Computed values

We ran DD-r²SCAN on Bi on Y's site in cubic Y2O3 (Ia-3) (on the Y site with 6 O neighbours at a mean 2.28 Å, net spin 0 μB at charge +2 and 1 μB at charge +1) (remark: one charge is never the lowest (negative U)) and found that its ΔQ (+2/+1) is 1.71 amu^½ Å and its maximum atomic displacement between charge states +2 and +1 is 0.15 Å.
We ran r²SCAN ΔSCF on r²SCAN+rVV10 geometries on an N atom (bonded to 2 C and Al) of intact adsorbed Al(NMe2)3 on ruthenium (0001) bearing a complete H adlayer in the fcc positions (surface coverage 0.99 nm⁻²) (remark: not checked against measurements; a bond of the surface opens) and found that its initial-state part of the N 1s shift (relative to N bonded to 2 C and Al in gaseous Al(NMe2)3, after adding the adsorbate-free surface's work function) is 0.47 eV.
When an added N atom (bonded to 1 O at 1.49 Å, 1 Zr at 2.02 Å and 1 Hf at 2.14 Å; 0.6 Å into the orthorhombic Hf0.5Zr0.5O2 from the interface) at an O vacancy with added N (charge +1; 0.6 Å into the orthorhombic Hf0.5Zr0.5O2 from the interface) in a stack of orthorhombic Hf$_{0.5}$Zr$_{0.5}$O$_{2}$(100)/amorphous SiO$_{2}$ stack is calculated with r²SCAN ΔSCF on HSE06 geometries (remark: atoms' shifts narrowly missed their lab check; one small model of the interface; the alloy is an ordered stand-in; includes a wider rearrangement of the stack), the core-level N 1s binding energy (from the valence band maximum of orthorhombic Hf0.5Zr0.5O2, calibrated to one measured line) is 395.50 eV.
We ran r²SCAN+rVV10 on fluorinated rutile-type GeO$_{2}$(110) bearing 5.6 terminal and 5.6 bridging F per nm², following O-to-F exchange of 1.9 O/nm² (2 F per O) (in-plane supercell area: 1.07 nm2) (remark: a rebuilt layer, which a real surface needn't reach; sensitive to the slab's thickness) and found that its mean Bader charge of lifted surface Ge bonded to 1 F from the added atoms, before modification is 2.65 e, its post-modification mean Bader charge, lifted surface Ge bonded to 1 added F is 2.61 e, its average length on the unmodified surface of the back bonds to O that stay intact, for surface Ge later lifted and bonded to 1 added F is 1.863 Å and its d$_{avg}$ of uncleaved germanium–oxygen back bonds once the surface is modified (lifted surface Ge carrying 1 added F) is 1.717 Å.
When the recoil ejection of GeO from the surface of initially clean Ge(100)-p(2×2) (asymmetric dimers) with 0.8 O/nm² added (GeO with its shared ligands kicked outward normal to the surface, its Ge bonded to 2 surface Ge atoms and its O atoms making 1 bonds to surface Ge, Ge 0.07 Å under the uppermost atom, 1.28 nm², 0 K, one run at 5.461 eV recoil) is calculated with r²SCAN molecular dynamics, the kinetic energy of the GeO centre-of-mass motion normal to the surface after 201.34 fs is 0.42 eV.
When an O atom (in Cl3MoO; bonded to Mo) of the adsorbed product of the step MoOCl4 → MoOCl3* + Cl* on bare Rh(111) (coverage 1.01 per nm²) is calculated with PBEsol ΔSCF on r²SCAN+rVV10 geometries (remark: not checked against measurements; the product may have lower forms), the O 1s binding energy shift relative to O bonded to Mo in gas-phase MoOCl$_{4}$ (work function of the adsorbate-free surface added) is -3.84 eV.
When a pair made of a calcium atom occupying a hafnium lattice site and a sulfur atom occupying an oxygen lattice site (CaHf–SO) in m-HfO$_{2}$ (charge -1, spin 1/2, on the O site with 3 Hf at a mean 2.08 Å, about C1 symmetry, nucleus: O with 3 Hf at 2.09 to 2.20 Å and 1 Ca at 2.35 Å, 2.94 Å from the atom with the most spin) is calculated with r²SCAN on HSE06 geometries (remark: this charge is never the stable one; in a test radical the isotropic part was over 25% off the all-electron value), the ¹⁷O hyperfine coupling (A$_{xx}$ + A$_{yy}$ + A$_{zz}$)/3 is -15.4 MHz and the ¹⁷O anisotropic hfi parameter (A∥ − a)/2 is -6.12 MHz.
When the reaction Mg* + 2 HCl(g) + CH3CN(g) → Mg vacancy holding 2 H + MgCl2(CH3CN)(g) at a top Mg atom (originally bonded to 5 O) on clean MgO(100) (in-plane supercell area: 1.41 nm2) is calculated with HSE06-D3(BJ)//r²SCAN+rVV10 (remark: not checked against measurements), the overall reaction energy per atom removed is 0.18 eV.